At the DFT-r2SCAN level, monoclinic Rb$_6$BaBi$_4$Hf$_4$O$_{18}$ in P2/m shows a formation energy per atom of -2.41 eV atom⁻¹.
According to r²SCAN+rVV10, rhombohedral La$_2$BiS in R$\bar{3}$m has a magnetic moment per atom of 0.00 Bohr magnetons per atom.
According to DFT-r2SCAN, Ca3Y3Al2 in Im-3m has a bulk modulus of 39 GPa.
At the r²SCANh level, a neutral O vacancy in PbZrO4 in P2/c shows a vacancy-induced change in total magnetic moment of 0.00 μ_B.
According to DFT-r2SCAN, Sr11CaGdBi11Cu12S36 in Pm has a shear modulus of 28 GPa and an elastic modulus of 71 GPa.
At the r²SCAN+rVV10 level, a (10$\bar{2}$)-oriented triclinic Ge$_5$NbOF$_{15}$ surface in P1 shows an E$_{surf}$ of 0.17 J/m².
At the r²SCAN+rVV10 level, triclinic Er$_6$PtI$_{10}$ in P$\bar{1}$ shows a density of 6.68 g/cc and an E$_{compound}$ − E$_{competing}$ phases of -18 meV per atom.
According to DFT-r2SCAN, rhombohedral AlVO$_4$ in R$\bar{3}$ has a formation energy per atom of -2.75 eV atom⁻¹.
At the r²SCANh level, rhombohedral Li$_7$Ag$_2$Ta$_{15}$O$_{44}$ in R3 shows a theoretical E$_g$ (with SOC) of 1.53 eV, a density of 7.58 g/cc and an E$_{compound}$ − E$_{competing}$ phases of 80 meV per atom.
At the r²SCAN+rVV10 level, Hf4Nb8TlSi12Sb8Te4 in Cmmm shows a magnetic moment per atom of 0.00 Bohr magnetons per atom.
According to PET-MAD, on structures that it relaxed and DFT didn't, the (010) surface of HfGaGe in Cmcm (remark: on (010), next to Hf) has an energy barrier for dissociating gaseous H$_2$ on the surface from a machine learning force field (MLFF), with structures optimised by the same model of 0.38 eV, a dissociation barrier of adsorbed H$_2$ (MLIP, on MLIP-relaxed structures) of 0.65 eV and an E$_{TS}$ for H$_2$ dissociation (relaxed and evaluated with an ML potential) of 0.38 eV.
According to DFT-r2SCAN, a (11$\bar{2}$)-oriented monoclinic Fe$_5$SiN$_6$ surface in C2 has an E$_{surf}$ of 1.50 J/m².
At the DFT-r2SCAN level, a neutral missing oxygen atom in tetragonal Ba$_3$Sc$_2$Cr$_2$As$_2$O$_5$ in I4/mmm (μ_O at the O-rich limit) shows a formation energy of 5.17 eV.
According to DD-RSH-CAM, orthorhombic SiC in Pnnm has an offset of the lowest direct gap above the band gap calculated with DD-RSH-CAM of 0.46 eV.
Experiment gives WO3 (P21/c) a density of 7.16 g/cm³ (crystalline, approximate) and a cohesive energy of 2439.8 kJ/mol (enthalpy of atomisation at 298.15 K). At the DFT-r2SCAN level, hexagonal WO$_3$ in P6 shows a density of 6.73 g/cc, an E$_{compound}$ − E$_{competing}$ phases of 10 meV per atom and a cohesive energy of 6.43 eV atom⁻¹.
According to DFT-r2SCAN, hexagonal Hf$_3$Sn$_2$B$_3$ in P$\bar{6}$m2 has a bulk modulus of 154 GPa.
According to DFT-r2SCAN, a (111)-oriented cubic MnPd$_7$ surface in Fm$\bar{3}$m has an E$_{surf}$ of 1.54 J/m².
At the DFT-r2SCAN level, tetragonal Ti$_4$CuAl$_{11}$ in I4/mmm shows a magnetic moment per atom of 0.00 Bohr magnetons per atom.
At the r²SCAN+rVV10 level, orthorhombic Dy$_4$TeSe$_5$ in Fdd2 shows a formation energy per atom of -2.10 eV atom⁻¹.
At the r²SCAN, with faces that a learned potential relaxed and DFT didn't level, tetragonal GaSi$_2$P$_3$ in P4/m shows an E$_{form}$ of a 5 nm particle from MLFF-relaxed slabs not re-relaxed in DFT of -0.046 eV atom⁻¹.
At the DFT-r2SCAN level, trigonal Ta$_7$V$_{12}$WS$_{38}$ in P3 shows a theoretical electronic band gap of 0.00 eV.
At the DFT-r2SCAN level, LiMgZn2GaO5 in C2 shows a mean atomic volume of 11.4 A^3/atom.
At the r²SCAN+rVV10 level, the (110) surface of PtSn2O6 in P42/mnm shows an ionization potential of 6.93 eV.
At the the study of a defect (r²SCAN+rVV10, along one configuration coordinate) level, substitutional phosphorus on the sulfur site in orthorhombic GeS$_2$ in Ibam shows a room-temperature linewidth of the acceptor emission band of 0.33 eV and a Huang-Rhys factor of the defect of 8.3.